DFT-r2SCAN gives the Au-Ga-Sn compound AuGaSn (P4/nmm) a ρ_ph(300 K) along the best-conducting direction (r2SCAN) of 16.72 μΩ·cm, a r2SCAN electrical resistivity anisotropy ratio (max/min) of 1.32, an electrical resistivity due to phonon scattering at 77 K, calculated with Ziman's formula and the r2SCAN functional of 4.03 μΩ·cm, a phonon-limited temperature coefficient of resistivity α (r2SCAN, 300 K) of 0.341 % per K, an electron transport lifetime τ_tr at 300 K (Drude model, r2SCAN) of 6.3 fs and a r2SCAN plasma frequency of 6.53 eV.
DFT-r2SCAN predicts that P3 Se1 Y4 (I4/mmm) has a ρ_ph(300 K) along the best-conducting direction (r2SCAN) of 15.74 μΩ·cm, a r2SCAN electrical resistivity anisotropy ratio (max/min) of 1.11, an electrical resistivity due to phonon scattering at 77 K, calculated with Ziman's formula and the r2SCAN functional of 1.87 μΩ·cm, a phonon-limited temperature coefficient of resistivity α (r2SCAN, 300 K) of 0.384 % per K, an electron transport lifetime τ_tr at 300 K (Drude model, r2SCAN) of 19.7 fs and a r2SCAN plasma frequency of 3.90 eV.